PBEsol run on Pt2Ga3 [P-3m1] finished: density of states within about 0.4 eV of the Fermi energy = 0.220 states/eV per atom
PBE run on La3GaBr3 [Pm-3m] finished: density of states within about 0.4 eV of the Fermi energy = 0.388 states/eV per atom
PBEsol run on Pt3PdSi4 [Pmc21], Ga substituting for Pt (site 1 of 3), 8.33% Ga finished: density of states within about 0.4 eV of the Fermi energy = 0.294 states/eV per atom
r2SCAN+D3(BJ) run on TaWS₄ [P-3m1] finished: density of states within about 0.4 eV of the Fermi energy = 0.315 states/eV per atom
PBE run on Al₄Hf₃C₆ [R-3m] finished: density of states within about 0.4 eV of the Fermi energy = 0.140 states/eV per atom
PBE run on Hf7ZrCN7 [P1], neutral N vacancy (site 5 of 7), 32-atom cell finished: density of states within about 0.4 eV of the Fermi energy = 0.272 states/eV per atom
LDA run on AuInSn [Amm2] finished: density of states within about 0.4 eV of the Fermi energy = 0.392 states/eV per atom
PBEsol run on ordered In₀.₆Ga₀.₄Sb [R3m], Cd substituting for In (Cd_In) (site 3 of 3), 16.7% Cd (remark: doubtful) finished: density of states within about 0.4 eV of the Fermi energy = 0.155 states/eV per atom
r2SCAN run on HfZrTi6N8 [P2/m] finished: density of states within about 0.4 eV of the Fermi energy = 0.390 states/eV per atom, ΔE_mix vs. R-3m ZrTi₃N₄ and R-3m HfTi₃N₄ = 0.744 meV atom⁻¹
PBEsol run on HfZrN2 [C2/m], O substituting for N (next to 2 Hf and 4 Zr), 12.5% O finished: density of states within about 0.4 eV of the Fermi energy = 0.308 states/eV per atom
r2SCAN+rVV10 run on WTaS₃Se [P3m1], neutral missing W atom (V_W), 24-atom cell finished: density of states within about 0.4 eV of the Fermi energy = 0.577 states/eV per atom
PBEsol run on ordered Si₀.₅Sn₀.₃₇₅Ge₀.₁₂₅ [P-43m] finished: density of states within about 0.4 eV of the Fermi energy = 0.047 states/eV per atom, Hill shear modulus = 40.73 GPa, VRH-averaged elastic modulus E = 101.1 GPa, highest Γ-point phonon frequency of the simulation cell = 356.4 cm-1, ΔE_mix vs. F-43m SiSn and F-43m SiGe = 23.20 meV atom⁻¹, Poisson's ratio (Hill) = 0.241
WC run on MoVS₄ [P-6m2], Bi substituting for vanadium (Bi_V), 1 in 4 finished: density of states within about 0.4 eV of the Fermi energy = 0.354 states/eV per atom, net μ_spin per cell = 0.006 Bohr magnetons, largest atomic spin magnetic moment = 0.001 Bohr magnetons
PBE run on TaNbCN [Cm] finished: density of states within about 0.4 eV of the Fermi energy = 0.515 states/eV per atom, ΔE_mix vs. Pmm2 TaNbN₂ and Pmm2 TaNbC₂ = -31.52 meV atom⁻¹
PBE run on rock-salt HfC [Fm-3m] finished: density of states within about 0.4 eV of the Fermi energy = 0.139 states/eV per atom
PW91 run on Mo₂CuAl₅ [P4/mmm], neutral missing Al atom (V_Al) (next to 6 Al, 2 Cu and 4 Mo), 32-atom cell finished: density of states within about 0.4 eV of the Fermi energy = 0.360 states/eV per atom
r2SCAN run on VFe₂Sn [Fm-3m], neutral missing vanadium atom (Va_V), 32-atom cell (remark: not the ground state; doubtful) finished: density of states within about 0.4 eV of the Fermi energy = 0.887 states/eV per atom, electron spin polarization in an energy window around E_F = -46.18 %, net μ_spin per cell = 26.06 Bohr magnetons, largest atomic spin magnetic moment = 2.236 Bohr magnetons
RPBE run on La₂AuAgAl₆ [Cmm2], Cd substituting for Al (Cd_Al) (next to 1 Ag and 4 Al), 1 in 18 finished: density of states within about 0.4 eV of the Fermi energy = 0.320 states/eV per atom
r2SCAN run on TiN [P6₃/mmc], O substituting for N (O_N), 1 in 18 finished: density of states within about 0.4 eV of the Fermi energy = 0.385 states/eV per atom
TPSS run on Cr3Si [Pm-3n], Ga substituting for Si, 1 in 8 finished: density of states within about 0.4 eV of the Fermi energy = 0.706 states/eV per atom
PBE run on B19 Mg₀.₅Cd₀.₅ (remark: doubtful) finished: density of states within about 0.4 eV of the Fermi energy = 0.300 states/eV per atom
rVV10 run on MgCNi3 [Pm-3m] (remark: doubtful) finished: density of states within about 0.4 eV of the Fermi energy = 0.667 states/eV per atom
PBEsol run on CuHg3S4 [Pmm2], Ga substituting for Hg (site 2 of 2), 16.7% Ga (remark: doubtful: the average over energy may be far from the value at the Fermi level itself, and can even change the other way) finished: density of states within about 0.4 eV of the Fermi energy = 0.244 states/eV per atom
PBEsol run on ordered Sn₀.₅Ge₀.₅STe₀.₂₅Se₀.₇₅, sheet finished: density of states within about 0.4 eV of the Fermi energy = 0.177 states/eV per atom
r2SCAN run on AuPTeI [Pmc2₁] finished: density of states within about 0.4 eV of the Fermi energy = 0.392 states/eV per atom
PBE run on CoAl₄ [R-3m], Mn substituting for Co (Mn_Co), 14.3% Mn finished: density of states within about 0.4 eV of the Fermi energy = 0.537 states/eV per atom, electron spin polarization in an energy window around E_F = -15.40 %, net μ_spin per cell = 6.09 Bohr magnetons, largest atomic spin magnetic moment = 2.838 Bohr magnetons
LDA run on MgMn₆Ga₃As₃ [P-6m2] finished: density of states within about 0.4 eV of the Fermi energy = 0.714 states/eV per atom, electron spin polarization in an energy window around E_F = 6.89 %, largest atomic spin magnetic moment = 1.951 Bohr magnetons
WC run on VMo3N4 [P-3m1], F substituting for N (next to 6 Mo), under -1% of biaxial strain in the (0001) plane, 6.25% F finished: density of states within about 0.4 eV of the Fermi energy = 0.454 states/eV per atom
r2SCAN run on BiCu [P63/mmc], neutral Bi vacancy, 32-atom cell (remark: doubtful) finished: density of states within about 0.4 eV of the Fermi energy = 0.385 states/eV per atom
PBE run on Ga₆N₃AsP₂ [P31m], Zn substituting for Ga (Zn_Ga) (next to 3 N), 16.7% Zn (remark: doubtful) finished: density of states within about 0.4 eV of the Fermi energy = 0.135 states/eV per atom
r2SCAN+SOC run on VSi2 [P3112], Zn substituting for Si, 1 in 18 finished: density of states within about 0.4 eV of the Fermi energy = 0.420 states/eV per atom
LDA run on SnSi2Ge3 [P3m1], Fe substituting for Sn, 1 in 4 finished: density of states within about 0.4 eV of the Fermi energy = 0.269 states/eV per atom, electron spin polarization in an energy window around E_F = -15.91 %, net μ_spin per cell = 1.84 Bohr magnetons, largest atomic spin magnetic moment = 1.547 Bohr magnetons